{"formula": "Chevrel-phase Mo₃S₄", "xc": "r2SCAN meta-GGA", "rms vibrational amplitude of molybdenum along a single axis at T = 0 K [angstrom]": 0.035, "rms vibrational amplitude of sulfur along a single axis at T = 0 K [angstrom]": 0.048}
{"formula": "L10 FePt", "sg": "P4/mmm", "xc": "r2SCAN meta-GGA", "rms vibrational amplitude of iron along a single axis at T = 0 K [angstrom]": 0.043, "rms vibrational amplitude of platinum along a single axis at T = 0 K [angstrom]": 0.029}
{"formula": "Sr3NF3", "sg": "Pm-3m", "xc": "r2SCAN meta-GGA", "rms vibrational amplitude of strontium along a single axis at T = 0 K [angstrom]": 0.042, "rms vibrational amplitude of nitrogen along a single axis at T = 0 K [angstrom]": 0.060, "rms vibrational amplitude of fluorine along a single axis at T = 0 K [angstrom]": 0.071}
{"formula": "LaPtGe", "sg": "I4₁md", "xc": "r2SCAN meta-GGA", "rms vibrational amplitude of lanthanum along a single axis at T = 0 K [angstrom]": 0.039, "rms vibrational amplitude of platinum along a single axis at T = 0 K [angstrom]": 0.035, "rms vibrational amplitude of germanium along a single axis at T = 0 K [angstrom]": 0.044}
{"formula": "LiGaW₂O₈", "sg": "P2/c", "xc": "r2SCAN meta-GGA", "rms vibrational amplitude of lithium along a single axis at T = 0 K [angstrom]": 0.095, "rms vibrational amplitude of gallium along a single axis at T = 0 K [angstrom]": 0.037, "rms vibrational amplitude of tungsten along a single axis at T = 0 K [angstrom]": 0.027, "rms vibrational amplitude of oxygen along a single axis at T = 0 K [angstrom]": 0.054}
{"formula": "SrCaMgSbAs", "sg": "Cmc2₁", "xc": "r2SCAN+rVV10", "rms vibrational amplitude of strontium along a single axis at T = 0 K [angstrom]": 0.047, "rms vibrational amplitude of calcium along a single axis at T = 0 K [angstrom]": 0.053, "rms vibrational amplitude of magnesium along a single axis at T = 0 K [angstrom]": 0.059, "rms vibrational amplitude of antimony along a single axis at T = 0 K [angstrom]": 0.040, "rms vibrational amplitude of arsenic along a single axis at T = 0 K [angstrom]": 0.043}
{"formula": "Cs₃B₆H₁₂Se₄Br", "sg": "P6₃mc", "xc": "r2SCAN meta-GGA", "rms vibrational amplitude of cesium along a single axis at T = 0 K [angstrom]": 0.054, "rms vibrational amplitude of boron along a single axis at T = 0 K [angstrom]": 0.073, "rms vibrational amplitude of hydrogen along a single axis at T = 0 K [angstrom]": 0.148, "rms vibrational amplitude of selenium along a single axis at T = 0 K [angstrom]": 0.051, "rms vibrational amplitude of bromine along a single axis at T = 0 K [angstrom]": 0.059}
{"formula": "Y₄PtGa₁₂", "sg": "Im3̄m", "xc": "r2SCAN meta-GGA", "rms vibrational amplitude of yttrium along a single axis at T = 0 K [angstrom]": 0.039, "rms vibrational amplitude of platinum along a single axis at T = 0 K [angstrom]": 0.034, "rms vibrational amplitude of gallium along a single axis at T = 0 K [angstrom]": 0.044}
{"formula": "K₂BiScTe₄", "sg": "P2/m", "xc": "r2SCAN+rVV10", "rms vibrational amplitude of potassium along a single axis at T = 0 K [angstrom]": 0.065, "rms vibrational amplitude of bismuth along a single axis at T = 0 K [angstrom]": 0.038, "rms vibrational amplitude of scandium along a single axis at T = 0 K [angstrom]": 0.052, "rms vibrational amplitude of tellurium along a single axis at T = 0 K [angstrom]": 0.041}
{"formula": "Ni₅Ir", "sg": "P6̄2m", "xc": "r2SCAN meta-GGA", "rms vibrational amplitude of nickel along a single axis at T = 0 K [angstrom]": 0.040, "rms vibrational amplitude of iridium along a single axis at T = 0 K [angstrom]": 0.027}
{"formula": "La₂CuRhO₆", "sg": "R3̄", "xc": "r2SCAN meta-GGA", "rms vibrational amplitude of lanthanum along a single axis at T = 0 K [angstrom]": 0.035, "rms vibrational amplitude of copper along a single axis at T = 0 K [angstrom]": 0.037, "rms vibrational amplitude of rhodium along a single axis at T = 0 K [angstrom]": 0.031, "rms vibrational amplitude of oxygen along a single axis at T = 0 K [angstrom]": 0.062}
{"formula": "KIn(CO₃)₂", "sg": "R3̄", "xc": "r2SCAN meta-GGA", "rms vibrational amplitude of potassium along a single axis at T = 0 K [angstrom]": 0.060, "rms vibrational amplitude of indium along a single axis at T = 0 K [angstrom]": 0.037, "rms vibrational amplitude of carbon along a single axis at T = 0 K [angstrom]": 0.053, "rms vibrational amplitude of oxygen along a single axis at T = 0 K [angstrom]": 0.064}